- Ba2CuZn3Sn4 [No. 115]: r2SCAN avg. Bader charge (Ba) 1.24 e, avg. Bader charge (Cu) -0.27 e, avg. Bader charge (Zn) -0.12 e, avg. Bader charge (Sn) -0.46 e
- Pd5Te7 [No. 12]: r2SCAN avg. Bader charge (Pd) -0.13 e, avg. Bader charge (Te) 0.09 e
- In2VTe4 [No. 164]: r2SCAN+rVV10 avg. Bader charge (In) 0.79 e, avg. Bader charge (V) 1.09 e, avg. Bader charge (Te) -0.67 e
- YNi4Ga8 [I4/mmm]: r2SCAN avg. Bader charge (Y) 1.62 e, avg. Bader charge (Ni) -0.44 e, avg. Bader charge (Ga) 0.02 e
- Sr2CeUO6 [P21/c]: r2SCAN+U avg. Bader charge (Sr) 1.61 e, avg. Bader charge (Ce) 2.10 e, avg. Bader charge (U) 2.77 e, avg. Bader charge (O) -1.35 e
- Ti5CoAs2 [I4/mcm]: r2SCAN avg. Bader charge (Ti) 1.08 e, avg. Bader charge (Co) -1.78 e, avg. Bader charge (As) -1.82 e
- beta-Rb2C2O4: r2SCAN avg. Bader charge (Rb) 0.89 e, avg. Bader charge (C) 1.72 e, avg. Bader charge (O) -1.31 e
- MgHfRh2 [No. 123]: r2SCAN avg. Bader charge (Mg) 1.59 e, avg. Bader charge (Hf) 1.61 e, avg. Bader charge (Rh) -1.60 e
- YCu3Zn2 [No. 191]: r2SCAN avg. Bader charge (Y) 1.70 e, avg. Bader charge (Cu) -0.44 e, avg. Bader charge (Zn) -0.19 e
- YbRhIn [Pnma]: r2SCAN avg. Bader charge (Yb) 1.36 e, avg. Bader charge (Rh) -1.41 e, avg. Bader charge (In) 0.05 e
- Ba3Sb2 [I-42d]: r2SCAN+rVV10 avg. Bader charge (Ba) 1.25 e, avg. Bader charge (Sb) -1.87 e
- ZrS2Br2 [P-1]: r2SCAN+rVV10 avg. Bader charge (Zr) 2.12 e, avg. Bader charge (S) -0.46 e, avg. Bader charge (Br) -0.60 e
- CaRhIn [No. 62]: r2SCAN avg. Bader charge (Ca) 1.35 e, avg. Bader charge (Rh) -1.38 e, avg. Bader charge (In) 0.03 e
- ScTiC2 [No. 194]: r2SCAN avg. Bader charge (Sc) 1.68 e, avg. Bader charge (Ti) 1.59 e, avg. Bader charge (C) -1.64 e
- RbCuNpS3 [No. 63]: r2SCAN avg. Bader charge (Rb) 0.84 e, avg. Bader charge (Cu) 0.46 e, avg. Bader charge (Np) 2.00 e, avg. Bader charge (S) -1.10 e
- SrYAg2 [No. 38]: r2SCAN avg. Bader charge (Sr) 1.29 e, avg. Bader charge (Y) 1.51 e, avg. Bader charge (Ag) -1.40 e
- pyrite-type MnTe2: r2SCAN+rVV10 avg. Bader charge (Mn) 0.98 e, avg. Bader charge (Te) -0.49 e
- C4H6N2O [No. 15]: r2SCAN+rVV10 avg. Bader charge (C) 0.60 e, avg. Bader charge (H) 0.25 e, avg. Bader charge (O) -1.19 e, avg. Bader charge (N) -1.34 e
- Ca2PtZn [Amm2]: r2SCAN avg. Bader charge (Ca) 1.35 e, avg. Bader charge (Pt) -1.94 e, avg. Bader charge (Zn) -0.76 e
- Y2AuAl2 [No. 12]: r2SCAN avg. Bader charge (Y) 1.60 e, avg. Bader charge (Au) -2.81 e, avg. Bader charge (Al) -0.19 e
- Ba7H12I2 [No. 174]: r2SCAN avg. Bader charge (Ba) 1.45 e, avg. Bader charge (H) -0.72 e, avg. Bader charge (I) -0.76 e
- Cs2TlIrBr6 [Fm-3m]: r2SCAN+rVV10 avg. Bader charge (Cs) 0.86 e, avg. Bader charge (Tl) 0.72 e, avg. Bader charge (Ir) 0.68 e, avg. Bader charge (Br) -0.52 e
- HfZnGe [No. 129]: r2SCAN avg. Bader charge (Hf) 1.36 e, avg. Bader charge (Zn) 0.01 e, avg. Bader charge (Ge) -1.37 e
- CrO2Cl2 [No. 4]: r2SCAN+rVV10 avg. Bader charge (Cr) 2.00 e, avg. Bader charge (Cl) -0.38 e, avg. Bader charge (O) -0.62 e
- AuCrTe2 [R-3m]: r2SCAN+rVV10 avg. Bader charge (Au) -0.14 e, avg. Bader charge (Cr) 1.02 e, avg. Bader charge (Te) -0.44 e
- CaMg4Rh2 [P42/mnm]: r2SCAN avg. Bader charge (Ca) 1.39 e, avg. Bader charge (Mg) 1.37 e, avg. Bader charge (Rh) -3.44 e
- Sc6Au2ON [No. 225]: r2SCAN avg. Bader charge (Sc) 1.57 e, avg. Bader charge (Au) -2.93 e, avg. Bader charge (O) -1.55 e, avg. Bader charge (N) -2.01 e
- C12H11Cl2HgNO3 [No. 2]: r2SCAN+rVV10 avg. Bader charge (N) -1.30 e, avg. Bader charge (H) 0.09 e, avg. Bader charge (Hg) 0.94 e, avg. Bader charge (C) 0.33 e, avg. Bader charge (O) -1.18 e, avg. Bader charge (Cl) -0.52 e
- Pb2PtO6 [No. 58]: r2SCAN avg. Bader charge (Pb) 2.11 e, avg. Bader charge (Pt) 1.73 e, avg. Bader charge (O) -0.99 e
- SrFe2Al10 [No. 63]: r2SCAN avg. Bader charge (Sr) 1.21 e, avg. Bader charge (Fe) -2.48 e, avg. Bader charge (Al) 0.38 e
- Cs2YCuBr6 [No. 225]: r2SCAN+rVV10 avg. Bader charge (Cs) 0.86 e, avg. Bader charge (Y) 2.05 e, avg. Bader charge (Cu) 0.64 e, avg. Bader charge (Br) -0.73 e
- Sn(SO4)2 [No. 12]: r2SCAN+rVV10 avg. Bader charge (Sn) 2.68 e, avg. Bader charge (S) 4.00 e, avg. Bader charge (O) -1.33 e